With LAK, we obtain for cubic AuCu<sub>4</sub>Zr (F-43m) (remark: doubtful: the average over energy may be far from the value at the Fermi level itself, and can even change the other way) an electronic DOS in a window of about ±0.4 eV centered on the Fermi energy of 0.426 states/eV per atom. With hybrid DFT (HSE06), we obtain for the (001) orthorhombic BaO<sub>3</sub>Sn<sub>2</sub> surface (Imma) (t<sub>film</sub> = 10.3 Å) an ionization potential (IP) of 4.7 eV. Calculations on orthorhombic In<sub>2</sub>N<sub>3</sub>Sc (Immm) with DFT (LDA) yield a harmonic mean of the directional hole effective masses of 0.428 m₀. With DFT (r2SCAN), we obtain for orthorhombic AlGa<sub>2</sub>Mn<sub>3</sub> (Cmmm) a mean atomic volume of 13 Å^3/atom. Calculations on sulfur replacing selenium (site 4 of 7) in trigonal NbSe<sub>7</sub>TeW<sub>3</sub> (P3m1) (1-in-21 replacement) with r²SCAN+D3(BJ) yield a substitution energy of -0.5 eV. Calculations on lanthanum replacing yttrium (site 2 of 4) in orthorhombic CuSn<sub>8</sub>Y<sub>4</sub> (Pmm2) (1-in-8 replacement) with DFT (r2SCAN) yield an electronic DOS in a window of about ±0.4 eV centered on the Fermi energy of 0.356 states/eV per atom. With SOGGA, we obtain for a film with its surfaces parallel to the (110) planes of In<sub>2</sub>MgSr<sub>3</sub> (slab thickness of about 9 Å) a work function φ of 3.1 eV. Calculations on the (001) monoclinic O<sub>3</sub>PTl surface (P2<sub>1</sub>/c) (t<sub>film</sub> = 12.1 Å) with N12 (remark: doubtful: it includes the strain energy of another functional's geometry) yield a surface energy per unit area of 0.1 J/m2. With DFT (PBEsol), we obtain for a film with its surfaces parallel to the (111) planes of NNi<sub>6</sub>Zn<sub>2</sub> (thickness: approx. 12 Å, indexing: ordered cell, substitution: Co for outermost Ni) a mean nearest-neighbour distance of 1.998 Å, a geometric thickness (center to center of the outermost atoms) of 10.80 Å and a substituent–host NN distance in the slab of 1.813 Å. Calculations on rhombohedral Hf<sub>2</sub>PSe<sub>2</sub> (R-3m) with MACE-MPA-0 (machine-learned potential) (remark: doubtful: it includes the strain energy of another functional's geometry) yield an E<sub>f</sub> of -1.3 eV per atom. Calculations on the (100) monoclinic Pt<sub>3</sub>Ti<sub>2</sub>Zn surface (C2/m) (t<sub>film</sub> = 4.1 Å) with SOGGA yield a work function φ of 4.2 eV. Calculations on the (010) surface of AuGaTe3 (P-1) (6.4 Å film) with BLYP yield an ionization potential (IP) of 4.1 eV. Calculations on monoclinic SSe<sub>3</sub>SnZn<sub>2</sub> (Cm) with hybrid DFT (HSE06) yield an onset of the high-absorption region (α ≥ 10/μm) of 3.011 eV, a reflectivity at 589 nm of 20.63 %, a refractive index at a wavelength of 589 nm of 2.654, an extinction coefficient k at 589 nm of 0.155, a refractive index at a wavelength of 193 nm of 2.369 and an extinction coefficient k at 193 nm of 1.830. With DFT (LDA), we obtain for the (11-20) trigonal LiSe<sub>2</sub>Zr surface (P-3m1) (t<sub>film</sub> = 11.0 Å) (remark: doubtful: it includes the strain energy of another functional's geometry) a surface energy per unit area of 0.9 J/m2. With hybrid DFT (HSE06), we obtain for tantalum replacing germanium in tetragonal As<sub>2</sub>GeMg (I-42d) (1-in-8 replacement) (remark: doubtful) a calculated widest DOS gap near the Fermi level E<sub>F</sub> of 0.774 eV. With HISS, we obtain for rhombohedral Na<sub>2</sub>O<sub>6</sub>TeTi (R-3) a calculated electronic band gap of 4.5 eV. Calculations on the (001) surface of MgBi2O6 (P42/mnm) (9.8 Å film) with hybrid DFT (HSE06) yield an EA of 6.0 eV. Calculations on neutral interstitial indium in cubic CIn<sub>2</sub>La<sub>6</sub> (Fm-3m) (calculated in a cell of 36 atoms) with DFT (LDA) yield an electronic DOS in a window of about ±0.4 eV centered on the Fermi energy of 0.947 states/eV per atom. Calculations on Sr3Mn2FeO9 (P3m1) with r²SCAN-L yield an electronic DOS in a window of about ±0.4 eV centered on the Fermi energy of 0.220 states/eV per atom, a spin polarization near the Fermi level of 50.50 % and a maximum spin magnetic moment on a single atom of 2.952 μ_B. Calculations on the (111) cubic NiRh<sub>3</sub> surface (Pm-3m) (t<sub>film</sub> = 10.7 Å) with DFT (LDA) yield an electronic DOS in a window of about ±0.2 eV centered on the Fermi energy of 1.885 states/eV per atom, a spin polarization near the Fermi level of 1.42 % and a maximum spin magnetic moment on a single atom of 0.751 μ_B. Calculations on the (001) tetragonal NiSiZr surface (P4/nmm) (t<sub>film</sub> = 12.7 Å) with TM (remark: doubtful: it includes the strain energy of another functional's geometry) yield a surface energy per unit area of 2.0 J/m2. Calculations on the (100) tetragonal CaCoGe<sub>2</sub>Mn surface (I-4m2) (t<sub>film</sub> = 3.9 Å) with DFT (PBEsol) yield a net magnetic moment μ of 0.8 μB per atom. With hybrid DFT (HSE06), we obtain for the (100) tetragonal KO<sub>4</sub>Rb<sub>2</sub>Tc surface (I-4) (t<sub>film</sub> = 15.8 Å) an ionization potential (IP) of 3.7 eV. Calculations on a neutral oxygen monovacancy (site 3 of 4) in monoclinic Cu<sub>4</sub>Ga<sub>3</sub>O<sub>8</sub>Sc (P2/m) (calculated in a cell of 32 atoms) with hybrid DFT (HSE06) yield a calculated widest DOS gap near the Fermi level E<sub>F</sub> of 2.589 eV and a calculated energy gap between occupied and unoccupied states of 2.589 eV.